When Cs₂Cu₂HfSe₄ in C222, no. 21 is calculated with r2SCAN+rVV10, the absolute value of the nuclear quadrupole coupling constant of hafnium is 760 MHz, the maximum hafnium nuclear quadrupole resonance (NQR) frequency is 163 MHz, the EFG tensor eigenvalue Vzz for Se is 11.9 ×10²¹ V/m² and the EFG asymmetry (Se) is 0.68.

When CsBe2VCl8 in R-3 is calculated with r2SCAN+U+rVV10, the absolute value of the nuclear quadrupole coupling constant of beryllium is 0.425 MHz, the maximum beryllium nuclear quadrupole resonance (NQR) frequency is 0.213 MHz, the EFG tensor eigenvalue Vzz for V is 7.04 ×10²¹ V/m², the EFG asymmetry (V) is 0.00, the absolute value of the nuclear quadrupole coupling constant of vanadium is 8.85 MHz and the maximum vanadium nuclear quadrupole resonance (NQR) frequency is 1.90 MHz.

When HfNiPdAl in P6₃mc, no. 186 is calculated with r2SCAN meta-GGA, the absolute value of the nuclear quadrupole coupling constant of nickel is 11.8 MHz, the maximum nickel nuclear quadrupole resonance (NQR) frequency is 5.92 MHz, the EFG tensor eigenvalue Vzz for Pd is -5.60 ×10²¹ V/m², the EFG asymmetry (Pd) is 0.00, the absolute value of the nuclear quadrupole coupling constant of palladium is 89.4 MHz and the maximum palladium nuclear quadrupole resonance (NQR) frequency is 26.8 MHz.

We ran r2SCAN meta-GGA on LiSrGa in I4/mmm, no. 139 and found that its absolute value of the nuclear quadrupole coupling constant of strontium is 12.9 MHz, its maximum strontium nuclear quadrupole resonance (NQR) frequency is 2.15 MHz, its EFG tensor eigenvalue Vzz for Ga is -3.29 ×10²¹ V/m², its EFG asymmetry (Ga) is 0.00, its absolute value of the nuclear quadrupole coupling constant of gallium is 13.6 MHz and its maximum gallium nuclear quadrupole resonance (NQR) frequency is 6.81 MHz.

We ran r2SCAN meta-GGA on CeNiAsO in P4/nmm, no. 129 and found that its absolute value of the nuclear quadrupole coupling constant of arsenic is 10.7 MHz, its maximum arsenic nuclear quadrupole resonance (NQR) frequency is 5.42 MHz, its EFG tensor eigenvalue Vzz for O is 0.74 ×10²¹ V/m², its EFG asymmetry (O) is 0.15, its absolute value of the nuclear quadrupole coupling constant of oxygen is 0.459 MHz and its maximum oxygen nuclear quadrupole resonance (NQR) frequency is 0.137 MHz.

We ran r2SCAN meta-GGA on SrCuCrSe₃ in P2₁/m, no. 11 and found that its absolute value of the nuclear quadrupole coupling constant of copper is 5.37 MHz, its maximum copper nuclear quadrupole resonance (NQR) frequency is 2.98 MHz, its EFG tensor eigenvalue Vzz for Cr is -1.79 ×10²¹ V/m², its EFG asymmetry (Cr) is 0.57, its absolute value of the nuclear quadrupole coupling constant of chromium is 6.51 MHz and its maximum chromium nuclear quadrupole resonance (NQR) frequency is 3.42 MHz.

When SrPtGaGe₂ in I-4m2, no. 119 is calculated with r2SCAN meta-GGA, the absolute value of the nuclear quadrupole coupling constant of gallium is 23.5 MHz, the maximum gallium nuclear quadrupole resonance (NQR) frequency is 11.7 MHz, the EFG tensor eigenvalue Vzz for Ge is -5.31 ×10²¹ V/m², the EFG asymmetry (Ge) is 0.75, the absolute value of the nuclear quadrupole coupling constant of germanium is 25.2 MHz and the maximum germanium nuclear quadrupole resonance (NQR) frequency is 4.00 MHz.

We ran r2SCAN meta-GGA on RbKHF in R3m, no. 160 and found that its absolute value of the nuclear quadrupole coupling constant of potassium is 1.16 MHz, its maximum potassium nuclear quadrupole resonance (NQR) frequency is 0.581 MHz, its EFG tensor eigenvalue Vzz for H is 0.015 ×10²¹ V/m², its EFG asymmetry (H) is 0.00, its absolute value of the nuclear quadrupole coupling constant of hydrogen is 0.0011 MHz and its maximum hydrogen nuclear quadrupole resonance (NQR) frequency is 0.0008 MHz.